Simulation summary

According to LC-ωPBE-D3(BJ)/SMD//B3LYP-D4, Zr-O bond breaking by H3PO4(aq) in ZrO2 modeled as a Zr(OH)3-OZr(OH)3 cluster (4 additional explicit H₂O, etchant at 1 mol L⁻¹, path starting with binding of the new group at the metal center) (remark: this method missed its lab check; includes the metal's uptake of water; the metal may hold too few waters; forms with a further bridge, which can be much lower, were left out) has a relative Gibbs energy of the pre-reactive complex (25 °C, separated reactants as zero) of -123.5 kJ/mol, a Gibbs free energy of the first transition state (Zr-O bond formation) relative to the separated reactants at 25 °C of -91.6 kJ/mol, a ΔG for forming the first intermediate, with the bond unbroken and a new non-water ligand on the metal, from the separate reactants at 25 °C of -132.0 kJ/mol, a ΔG(separated reactants → Int2) at 25 °C, with the bond still intact and a new ligand other than water on the metal of -106.2 kJ/mol, a Gibbs free energy of TS3 (Zr-O bond cleavage) relative to the separated reactants at 25 °C of -81.3 kJ/mol and a relative Gibbs energy of the post-reaction complex (25 °C, separated reactants as zero) of -113.1 kJ/mol. At the r²SCAN-D4/SMD//B3LYP-D4 level, the reaction of H3O⁺(aq) with the SnO model cluster Sn(OH)-OSnOH that hydrolyzes the Sn–O bond (3 additional explicit water molecules, 1 M etchant, hydrolysis) (remark: this method missed its lab check; includes the metal's uptake of water; the metal may hold too few waters; forms with a further bridge, which can be much lower, were left out) shows a relative Gibbs energy of the pre-reactive complex (25 °C, separated reactants as zero) of -115.2 kJ/mol and a relative Gibbs energy of the post-reaction complex (25 °C, separated reactants as zero) of -103.9 kJ/mol. According to r²SCAN-D4/SMD//B3LYP-D4, the aqueous cleavage of the Si-Ge bond of Si(GeH3)3-GeH3 (a cluster model of SiGe) by water (helped by H3PO4) (3 further explicit waters, etchant at 1 mol/L, direct path with no adduct) (remark: this method missed its lab check) has a relative Gibbs energy of the pre-reactive complex (25 °C, separated reactants as zero) of 38.0 kJ/mol, a relative free energy of the post-cleavage intermediate carrying a new group on its center (25 °C, sum of isolated reactants set to zero) of 120.5 kJ/mol, a Gibbs free energy of TS2 (2 H transfers) relative to the separated reactants at 25 °C of 116.8 kJ/mol and a relative Gibbs energy of the post-reaction complex (25 °C, separated reactants as zero) of 5.1 kJ/mol. According to ωB97M-V/SMD//B3LYP-D4, the aqueous cleavage of the Si-O bond of Si(OH)3-OSi(NH2)3 (a cluster model of silicon oxynitride) by water (helped by H3PO4) (3 further explicit waters, etchant at 1 mol/L, associative path) (remark: this method missed its lab check) has a relative Gibbs energy of the pre-reactive complex (25 °C, separated reactants as zero) of -19.1 kJ/mol, a free energy of activation from the separated reactants to the first transition state at 25 °C (Si–O bond formation with 2 hydrogen transfers) of 41.5 kJ/mol, a Gibbs free energy of the first intermediate (adduct) relative to the separated reactants at 25 °C of 32.6 kJ/mol, a ΔG of the second intermediate vs. separated reactants (adduct, 25 °C) of 62.1 kJ/mol and a relative Gibbs energy of the post-reaction complex (25 °C, separated reactants as zero) of -6.0 kJ/mol. At the DLPNO-CCSD(T)/CBS//B3LYP-D4 plus ωB97M-V/SMD solvation level, Si-H bond cleavage in SiH(SiH3)F-H (Si cluster model) by aqueous HF (microsolvated by 3 extra waters, 1 mol/L etchant, associative route) (remark: this method missed its lab check) shows a relative Gibbs energy of the pre-reactive complex (25 °C, separated reactants as zero) of 30.7 kJ/mol, a Gibbs energy of the addition intermediate at 25 °C measured from the isolated reactants of 46.0 kJ/mol, a ΔG‡ of TS2 (Si–H scission with H transfer, 25 °C) measured from the separated reactants of 66.9 kJ/mol and a relative Gibbs energy of the post-reaction complex (25 °C, separated reactants as zero) of -64.2 kJ/mol. At the ωB97M-V/SMD//B3LYP-D4 level, the aqueous InF2(H2O)-OIn(OH)2(H2O) + F⁻ reaction (In–O cleavage, In2O3 cluster model) (3 additional explicit H₂O, etchant at 1 mol L⁻¹, path starting with binding of the new group at the metal center) (remark: this method missed its lab check; includes the metal's uptake of water; the metal may hold too few waters; forms with a further bridge, which can be much lower, were left out) shows a relative Gibbs energy of the pre-reactive complex (25 °C, separated reactants as zero) of -63.0 kJ/mol and a relative Gibbs energy of the post-reaction complex (25 °C, separated reactants as zero) of -42.1 kJ/mol. According to ωB97M-V/C-PCM//B3LYP-D4, the attack of OH⁻, accompanied by N(CH3)4⁺, that cleaves the Si–Ge bond of SiH(GeH3)(OH)-GeH3 (a molecular model of SiGe) in water (microsolvated by 3 additional H2O, c(preassociated etchant) = 1 mol/L, associative path) (remark: this method missed its lab check) has a relative Gibbs energy of the pre-reactive complex (25 °C, separated reactants as zero) of -22.0 kJ/mol, a Gibbs free energy of the first transition state (Si-O bond formation) relative to the separated reactants at 25 °C of 25.8 kJ/mol, a Gibbs free energy of the first intermediate (adduct) relative to the separated reactants at 25 °C of -18.9 kJ/mol, a Gibbs free energy of the second intermediate (bond cleaved, new group on the central atom) relative to the separated reactants at 25 °C of -46.3 kJ/mol, a free energy of the H-transfer transition state TS3 relative to the isolated reactants at 25 °C of -37.3 kJ/mol and a relative Gibbs energy of the post-reaction complex (25 °C, separated reactants as zero) of -89.8 kJ/mol. At the ωB97M-V/C-PCM//B3LYP-D4 level, aqueous Ge–Ge hydrolysis of the germanium model cluster GeH2(GeH3)–GeH3 (no added explicit waters, c(etchant) = 1 mol dm⁻³, adduct-free direct pathway) (remark: this method missed its lab check) shows a relative Gibbs energy of the pre-reactive complex (25 °C, separated reactants as zero) of 20.3 kJ/mol, a G_rel(TS) referenced to separated reactants, Ge-O bond making, Ge-Ge bond breaking plus H transfer, 25 °C of 201.8 kJ/mol and a relative Gibbs energy of the post-reaction complex (25 °C, separated reactants as zero) of 38.3 kJ/mol. According to ωB97M-V/C-PCM//B3LYP-D4, aqueous H2O2/H3O⁺ oxidation of the In-P bond in the InP model cluster In(OH)2(H2O)-PH2 (stepwise oxidation by 1 molar preassociated etchant with 3 added explicit waters) (remark: this method missed its lab check; includes the metal's uptake of water; the metal may hold too few waters) has a relative Gibbs energy of the pre-reactive complex (25 °C, separated reactants as zero) of -82.8 kJ/mol, a Gibbs energy of the In–O bond-forming transition state (TS2) at 25 °C measured from the reactants at infinite separation of -384.7 kJ/mol and a Gibbs energy of the third transition state relative to the separated reactants (In-O forms and In-P breaks, 25 °C) of -374.1 kJ/mol. According to PBE0-D3(BJ)/SMD//B3LYP-D4, the oxidation of the Si-Si bond in the silicon cluster model SiHF2-SiH3 by aqueous H2O2/NH3 (stepwise oxidation by 1 molar preassociated etchant with 3 added explicit waters) (remark: this method missed its lab check) has a relative Gibbs energy of the pre-reactive complex (25 °C, separated reactants as zero) of 25.6 kJ/mol, a G(TS1) − G(separated reactants) for Si–O bond formation with H transfer at 25 °C of 32.0 kJ/mol, a Gibbs energy of the addition intermediate at 25 °C measured from the isolated reactants of -11.2 kJ/mol, a ΔG(25 °C) for separated reactants → TS2 (Si–Si and O–O cleavage with Si–O formation and H transfer) of 9.1 kJ/mol and a relative Gibbs energy of the post-reaction complex (25 °C, separated reactants as zero) of -538.0 kJ/mol. At the ωB97M-V/C-PCM//B3LYP-D4 level, HF2⁻ attack on a Zr(OH)3-OZr(OH)3 cluster representing ZrO2 with Zr–O bond rupture in aqueous medium (no further explicit waters, etchant at 1 mol/L, a path on which the metal first binds the new group) (remark: this method missed its lab check; includes the metal's uptake of water; the metal may hold too few waters; with so few waters the separated reactants lie too high, so the etchant seems too reactive; forms with a further bridge, which can be much lower, were left out) shows a relative Gibbs energy of the pre-reactive complex (25 °C, separated reactants as zero) of -1.8 kJ/mol, a G(TS1) − G(separated reactants) for Zr–F bond formation with H transfer at 25 °C of -5.4 kJ/mol, a ΔG for forming the first intermediate, with the bond unbroken and a new non-water ligand on the metal, from the separate reactants at 25 °C of -60.1 kJ/mol, a Gibbs energy of the Zr–F bond-forming transition state (TS2) at 25 °C measured from the reactants at infinite separation of -57.8 kJ/mol, a ΔG(separated reactants → Int2) at 25 °C, with the bond still intact and a new ligand other than water on the metal of -146.3 kJ/mol and a free energy of the H-transfer transition state TS3 relative to the isolated reactants at 25 °C of -73.0 kJ/mol. According to ωB97M-V/C-PCM//B3LYP-D4, the aqueous cleavage of the Ge-Ge bond of GeH(OH)2-GeH3 (a cluster model of germanium) by F⁻ with NH4⁺ (3 further explicit waters, etchant at 1 mol/L, its parts already together, direct path with no adduct) (remark: this method missed its lab check) has a relative Gibbs energy of the pre-reactive complex (25 °C, separated reactants as zero) of 16.8 kJ/mol, a free energy of TS1 (forming Ge-F, breaking Ge-Ge) relative to isolated reactants at 25 °C of 105.4 kJ/mol, a relative free energy of the post-cleavage intermediate carrying a new group on its center (25 °C, sum of isolated reactants set to zero) of 102.0 kJ/mol, a Gibbs free energy of the second transition state (H transfer) relative to the separated reactants at 25 °C of 114.4 kJ/mol and a relative Gibbs energy of the post-reaction complex (25 °C, separated reactants as zero) of 7.9 kJ/mol. At the PBE0-D3(BJ)/SMD//B3LYP-D4 level, the wet chemical oxidation of the In-As bond in InAs (cluster model In(OH)2(H2O)-AsH2) by aqueous H2O2 (microsolvated by 6 additional H2O, c(etchant) = 1 mol/L, oxidation in multiple steps) (remark: this method missed its lab check; includes the metal's uptake of water; the metal may hold too few waters) shows a relative Gibbs energy of the pre-reactive complex (25 °C, separated reactants as zero) of -28.9 kJ/mol, a free energy of activation from the separated reactants to the first transition state at 25 °C (In–O bond formation with 2 hydrogen transfers) of 12.7 kJ/mol, a ΔG(separated reactants → intermediate) at 25 °C, with the bond still intact and a new ligand other than water on the metal of -16.3 kJ/mol, a relative free energy ΔG of transition state 2 (H transfer accompanying As–O formation and rupture of In–As and O–O) at 25 °C with the separated reactants taken as zero of 86.0 kJ/mol and a relative Gibbs energy of the post-reaction complex (25 °C, separated reactants as zero) of -270.5 kJ/mol. At the ωB97M-V/SMD//B3LYP-D4 level, the aqueous-phase Si–O bond cleavage of Si(NH2)(OH)2–OSiH3 (silicon oxynitride cluster) by HF2⁻ in the presence of NH4⁺ (microsolvated by 3 additional H2O, c(preassociated etchant) = 1 mol/L, associative path) (remark: this method missed its lab check) shows a relative Gibbs energy of the pre-reactive complex (25 °C, separated reactants as zero) of 9.6 kJ/mol, a Gibbs free energy of the first transition state (Si-F bond formation) relative to the separated reactants at 25 °C of 19.6 kJ/mol, a Gibbs free energy of the first intermediate (adduct) relative to the separated reactants at 25 °C of -32.0 kJ/mol, a Gibbs energy of the Si–F bond-forming transition state (TS2) at 25 °C measured from the reactants at infinite separation of 14.1 kJ/mol, a ΔG of the second intermediate vs. separated reactants (adduct, 25 °C) of -30.0 kJ/mol and a Gibbs free energy of TS3 (Si-O bond cleavage) relative to the separated reactants at 25 °C of 25.5 kJ/mol. At the LC-ωPBE-D3(BJ)/SMD//B3LYP-D4 level, the aqueous VO(OH)2-OVO(OH)2 + F⁻ reaction (V–O cleavage, V2O5 cluster model) (3 additional explicit H₂O, etchant at 1 mol L⁻¹, path starting with binding of the new group at the metal center) (remark: this method missed its lab check; a structure keeps a stray imaginary mode; includes the metal's uptake of water; the metal may hold too few waters; forms with a further bridge, which can be much lower, were left out) shows a relative Gibbs energy of the pre-reactive complex (25 °C, separated reactants as zero) of 3.8 kJ/mol. According to LC-ωPBE-D3(BJ)/SMD//B3LYP-D4, Si-H bond oxidation by H2O2 together with HCl in water, with the Si(SiH3)2F-H cluster representing silicon (stepwise oxidation by 1 molar preassociated etchant with 3 added explicit waters) (remark: this method missed its lab check) has a relative Gibbs energy of the pre-reactive complex (25 °C, separated reactants as zero) of 8.2 kJ/mol, a Gibbs energy of the addition intermediate at 25 °C measured from the isolated reactants of 64.1 kJ/mol, a Gibbs free energy of TS2 (H–O bond formation, Si–H and O–O bond cleavage) relative to the separated reactants at 25 °C of 132.6 kJ/mol and a relative Gibbs energy of the post-reaction complex (25 °C, separated reactants as zero) of -430.0 kJ/mol. According to PBE0-D3(BJ)/SMD//B3LYP-D4, the aqueous PAA + HF oxidation of the Si–Ge bond of SiH(GeH3)2–GeH3, a SiGe cluster model (concerted oxidation pathway, 3 extra explicit waters, 1 mol L⁻¹ pre-associated etchant) (remark: this method missed its lab check) has a relative Gibbs energy of the pre-reactive complex (25 °C, separated reactants as zero) of 15.6 kJ/mol, a ΔG_TS relative to separated reactants, Si-O formation, Ge-O formation, Si-Ge scission, O-O scission and transfer of 2 H, 25 °C of 107.0 kJ/mol and a relative Gibbs energy of the post-reaction complex (25 °C, separated reactants as zero) of -377.7 kJ/mol. According to ωB97M-V/SMD//B3LYP-D4, the aqueous-phase reaction of H3PO4 with the cyclic silicon nitride cluster Si(NH2)2NH(SiH2NH)3 that breaks the Si–N bond of Si(NH2)2-NH (microsolvated by 3 extra waters, 1 mol/L etchant, associative route) (remark: this method missed its lab check) has a relative Gibbs energy of the pre-reactive complex (25 °C, separated reactants as zero) of -13.1 kJ/mol, a Gibbs free energy of the first transition state (Si-O bond formation) relative to the separated reactants at 25 °C of 18.9 kJ/mol, a Gibbs free energy of the first intermediate (adduct) relative to the separated reactants at 25 °C of -28.3 kJ/mol, a Gibbs free energy of the second transition state (H transfer) relative to the separated reactants at 25 °C of -27.7 kJ/mol, a ΔG of the second intermediate vs. separated reactants (adduct, 25 °C) of -38.0 kJ/mol and a Gibbs free energy of TS3 (Si-N bond cleavage) relative to the separated reactants at 25 °C of -20.1 kJ/mol. According to ωB97M-V/C-PCM//B3LYP-D4, the corner-site SiF-Si bond of a Si10 cluster model of H-terminated Si(111), oxidized in water by a H2O2 + HCl mixture (stepwise oxidation by 1 molar preassociated etchant with 3 added explicit waters) (remark: this method missed its lab check) has a relative Gibbs energy of the pre-reactive complex (25 °C, separated reactants as zero) of 28.3 kJ/mol, a Gibbs energy of the addition intermediate at 25 °C measured from the isolated reactants of 108.8 kJ/mol, a ΔG(25 °C) for separated reactants → TS2 (Si–Si and O–O cleavage with Si–O formation and H transfer) of 112.0 kJ/mol and a relative Gibbs energy of the post-reaction complex (25 °C, separated reactants as zero) of -480.8 kJ/mol. At the ωB97M-V/C-PCM//B3LYP-D4 level, the aqueous cleavage of the Si-H bond of Si-H at a corner of a ten-atom cage cut from silicon and capped with H, as on a (111) face (a cluster model of silicon) by HF with H3O⁺ (microsolvated by 3 additional H2O, c(preassociated etchant) = 1 mol/L, direct path without an adduct) (remark: this method missed its lab check) shows a relative Gibbs energy of the pre-reactive complex (25 °C, separated reactants as zero) of 41.9 kJ/mol, a ΔG_TS relative to the free reactants at 25 °C (Si–F formed, Si–H broken, H transferred) of 160.1 kJ/mol and a relative Gibbs energy of the post-reaction complex (25 °C, separated reactants as zero) of -30.9 kJ/mol. According to r²SCAN-D4/SMD//B3LYP-D4, the Si–Si bond of the Si cluster SiH2(OH)–SiH3 oxidized by aqueous H2O2 in the presence of F⁻ (stepwise oxidation by 1 molar preassociated etchant with 3 added explicit waters) (remark: this method missed its lab check) has a relative Gibbs energy of the pre-reactive complex (25 °C, separated reactants as zero) of 6.5 kJ/mol, a Gibbs free energy of the first intermediate (adduct) relative to the separated reactants at 25 °C of 36.5 kJ/mol, a Gibbs free energy of TS2 (2 H transfers) relative to the separated reactants at 25 °C of 37.5 kJ/mol, a ΔG of the second intermediate vs. separated reactants (adduct, 25 °C) of 36.0 kJ/mol, a Gibbs energy of the third transition state relative to the separated reactants (Si-O forming, Si-Si breaking, O-O breaking and H transfer, 25 °C) of 23.0 kJ/mol and a relative Gibbs energy of the post-reaction complex (25 °C, separated reactants as zero) of -513.7 kJ/mol. At the ωB97M-V/C-PCM//B3LYP-D4 level, the Si–O bond-breaking reaction of HF with the zirconium silicate cluster SiF3-OZr(OH)3 in water (microsolvated by 3 extra waters, 1 mol/L etchant, associative route) (remark: this method missed its lab check; includes the metal's uptake of water; the metal may hold too few waters; forms with a further bridge, which can be much lower, were left out) shows a relative Gibbs energy of the pre-reactive complex (25 °C, separated reactants as zero) of -62.4 kJ/mol, a Gibbs free energy of the first transition state (Si-F bond formation) relative to the separated reactants at 25 °C of -49.2 kJ/mol, a Gibbs free energy of the first intermediate (adduct) relative to the separated reactants at 25 °C of -70.6 kJ/mol, a Gibbs free energy of TS2 (2 H transfers) relative to the separated reactants at 25 °C of -28.5 kJ/mol, a ΔG of the second intermediate vs. separated reactants (adduct, 25 °C) of -51.7 kJ/mol and a ΔG(TS3, Si–O formation) vs. separated reactants at 25 °C of -45.7 kJ/mol. At the PBE0-D3(BJ)/SMD//B3LYP-D4 level, the aqueous cleavage of the Si-O bond of Si(OH)3-OGe(OH)3 (a cluster model of SiGe's oxide) by HF2⁻ with NH4⁺ (3 further explicit waters, etchant at 1 mol/L, its parts already together, associative path) (remark: this method missed its lab check) shows a relative Gibbs energy of the pre-reactive complex (25 °C, separated reactants as zero) of -5.6 kJ/mol, a Gibbs free energy of the first transition state (Si-F bond formation) relative to the separated reactants at 25 °C of 42.6 kJ/mol, a Gibbs free energy of the first intermediate (adduct) relative to the separated reactants at 25 °C of 24.1 kJ/mol, a ΔG of the second intermediate vs. separated reactants (adduct, 25 °C) of 30.5 kJ/mol and a relative Gibbs energy of the post-reaction complex (25 °C, separated reactants as zero) of -5.7 kJ/mol. At the ωB97M-V/SMD//B3LYP-D4 level, Zn-O bond breaking in Zn(OH)(H2O)2-OSn(OH)3 by aqueous oxalic acid, (COOH)2, as a cluster model of an oxide of In, Ga, Zn or Sn (IGZO, ITO and the like) (3 additional explicit H₂O, etchant at 1 mol L⁻¹, path starting with binding of the new group at the metal center) (remark: this method missed its lab check; includes the metal's uptake of water; the metal may hold too few waters; forms with a further bridge, which can be much lower, were left out) shows a relative Gibbs energy of the pre-reactive complex (25 °C, separated reactants as zero) of -136.0 kJ/mol, a Gibbs free energy of the first transition state (Zn-O bond formation) relative to the separated reactants at 25 °C of -135.8 kJ/mol, a Gibbs energy of the Zn–O bond-forming transition state (TS2) at 25 °C measured from the reactants at infinite separation of -142.6 kJ/mol, a ΔG(separated reactants → Int2) at 25 °C, with the bond still intact and a new ligand other than water on the metal of -151.0 kJ/mol and a Gibbs free energy of TS3 (Zn-O bond cleavage) relative to the separated reactants at 25 °C of -141.1 kJ/mol. According to PBE0-D3(BJ)/SMD//B3LYP-D4, H3PO4-mediated hydrolytic scission of the Si–O bond in aqueous SiF3-OTi(OH)3 (a molecular model of titanium silicate) (microsolvated by 3 extra waters, 1 mol/L etchant, associative route) (remark: this method missed its lab check; includes the metal's uptake of water; the metal may hold too few waters; forms with a further bridge, which can be much lower, were left out) has a relative Gibbs energy of the pre-reactive complex (25 °C, separated reactants as zero) of 2.2 kJ/mol, a Gibbs free energy of the first transition state (Si-O bond formation) relative to the separated reactants at 25 °C of 26.3 kJ/mol, a Gibbs free energy of the first intermediate (adduct) relative to the separated reactants at 25 °C of 11.2 kJ/mol, a Gibbs free energy of the second transition state (H transfer) relative to the separated reactants at 25 °C of 10.4 kJ/mol, a ΔG of the second intermediate vs. separated reactants (adduct, 25 °C) of 0.2 kJ/mol and a ΔG(TS3, Si–O formation) vs. separated reactants at 25 °C of 31.0 kJ/mol. According to PBE0-D3(BJ)/SMD//B3LYP-D4, the aqueous cleavage of the Si-O bond of Si(OSiH3)(OH)F-OSiH3 (a cluster model of SiO2) by F⁻ with NH4⁺ (3 further explicit waters, etchant at 1 mol/L, its parts already together, associative path) (remark: this method missed its lab check) has a relative Gibbs energy of the pre-reactive complex (25 °C, separated reactants as zero) of 12.2 kJ/mol, a Gibbs free energy of the first intermediate (adduct) relative to the separated reactants at 25 °C of 7.7 kJ/mol, a ΔG of the second intermediate vs. separated reactants (adduct, 25 °C) of 66.8 kJ/mol, a Gibbs free energy of TS3 (Si-O bond cleavage) relative to the separated reactants at 25 °C of 68.9 kJ/mol and a relative Gibbs energy of the post-reaction complex (25 °C, separated reactants as zero) of 16.2 kJ/mol. According to LC-ωPBE-D3(BJ)/SMD//B3LYP-D4, the aqueous cleavage of the Si-O bond of Si(OSiH3)(OH)2-OSiH3 (a cluster model of SiO2) by H3PO4 (1 further explicit water, etchant at 1 mol/L, associative path) (remark: this method missed its lab check) has a relative Gibbs energy of the pre-reactive complex (25 °C, separated reactants as zero) of 16.7 kJ/mol, a Gibbs free energy of the first transition state (Si-O bond formation) relative to the separated reactants at 25 °C of 49.3 kJ/mol, a Gibbs free energy of the first intermediate (adduct) relative to the separated reactants at 25 °C of 41.2 kJ/mol, a Gibbs free energy of the second transition state (H transfer) relative to the separated reactants at 25 °C of 77.1 kJ/mol, a ΔG of the second intermediate vs. separated reactants (adduct, 25 °C) of 57.5 kJ/mol and a Gibbs free energy of TS3 (Si-O bond cleavage) relative to the separated reactants at 25 °C of 60.4 kJ/mol. According to PBE0-D3(BJ)/SMD//B3LYP-D4, the aqueous cleavage of the Si-Si bond of SiH(SiH3)F-SiH3 (a cluster model of silicon) by water (helped by NH3) (3 further explicit waters, etchant at 1 mol/L, associative path) (remark: this method missed its lab check) has a relative Gibbs energy of the pre-reactive complex (25 °C, separated reactants as zero) of 23.0 kJ/mol, a G(TS1) − G(separated reactants) for Si–O bond formation with H transfer at 25 °C of 21.5 kJ/mol, a Gibbs energy of the addition intermediate at 25 °C measured from the isolated reactants of 18.0 kJ/mol, a ΔG(TS2) vs. separated reactants (Si-Si breaks, H transfer, 25 °C) of 51.0 kJ/mol and a relative Gibbs energy of the post-reaction complex (25 °C, separated reactants as zero) of -73.6 kJ/mol. At the ωB97M-V/C-PCM//B3LYP-D4 level, the reaction in which the F⁻ anion splits the Si–O bond of SiF3–OTi(OH)3 (a cluster model of titanium silicate) in water (microsolvated by 3 extra waters, 1 mol/L etchant, associative route) (remark: this method missed its lab check; includes the metal's uptake of water; the metal may hold too few waters; forms with a further bridge, which can be much lower, were left out) shows a relative Gibbs energy of the pre-reactive complex (25 °C, separated reactants as zero) of -1.3 kJ/mol, a Gibbs free energy of the first transition state (Si-F bond formation) relative to the separated reactants at 25 °C of 2.0 kJ/mol, a Gibbs free energy of the first intermediate (adduct) relative to the separated reactants at 25 °C of -30.7 kJ/mol, a Gibbs energy of the Si–O bond-forming transition state (TS2) at 25 °C measured from the reactants at infinite separation of -11.4 kJ/mol, a ΔG of the second intermediate vs. separated reactants (adduct, 25 °C) of -27.0 kJ/mol and a free energy of the H-transfer transition state TS3 relative to the isolated reactants at 25 °C of -22.2 kJ/mol. According to ωB97M-V/SMD//B3LYP-D4, the wet chemical oxidation of the Zn-S bond in ZnS (cluster model Zn(OH)(H2O)2-SH) by aqueous H2O2 (microsolvated by 3 additional H2O, c(etchant) = 1 mol/L, oxidation in multiple steps) (remark: this method missed its lab check; includes the metal's uptake of water; the metal may hold too few waters) has a relative Gibbs energy of the pre-reactive complex (25 °C, separated reactants as zero) of -3.8 kJ/mol, a G(TS1) − G(separated reactants) for Zn–O bond formation with H transfer at 25 °C of 26.9 kJ/mol, a ΔG(separated reactants → intermediate) at 25 °C, with the bond still intact and a new ligand other than water on the metal of 0.3 kJ/mol and a relative Gibbs energy of the post-reaction complex (25 °C, separated reactants as zero) of -163.5 kJ/mol. According to LC-ωPBE-D3(BJ)/SMD//B3LYP-D4, acidic Ti–N hydrolysis of TiF3-NH2 (oxidized Ti nitride surface cluster) with H3O⁺(aq) (3 additional explicit water molecules, 1 M etchant, hydrolysis) (remark: this method missed its lab check; includes the metal's uptake of water; the metal may hold too few waters) has a relative Gibbs energy of the pre-reactive complex (25 °C, separated reactants as zero) of -88.5 kJ/mol, a Gibbs energy of activation Δ‡G from separated reactants (titanium–nitrogen bond cleavage, T = 25 °C) of -20.2 kJ/mol and a relative Gibbs energy of the post-reaction complex (25 °C, separated reactants as zero) of -117.7 kJ/mol. According to PBE0-D3(BJ)/SMD//B3LYP-D4, In-As bond breaking by HF(aq) in InAs modeled as an In(OH)2(H2O)-AsH2 cluster (2 additional explicit H₂O, etchant at 1 mol L⁻¹, path starting with binding of the new group at the metal center) (remark: this method missed its lab check; includes the metal's uptake of water; the metal may hold too few waters) has a relative Gibbs energy of the pre-reactive complex (25 °C, separated reactants as zero) of -15.4 kJ/mol, a Gibbs free energy of the first transition state (In-F bond formation) relative to the separated reactants at 25 °C of 3.0 kJ/mol, a ΔG for forming the first intermediate, with the bond unbroken and a new non-water ligand on the metal, from the separate reactants at 25 °C of -37.9 kJ/mol, a Gibbs free energy of TS2 (2 H transfers) relative to the separated reactants at 25 °C of 56.0 kJ/mol, a ΔG(separated reactants → Int2) at 25 °C, with the bond still intact and a new ligand other than water on the metal of 32.7 kJ/mol and a Gibbs free energy of TS3 (In-As bond cleavage) relative to the separated reactants at 25 °C of 40.4 kJ/mol.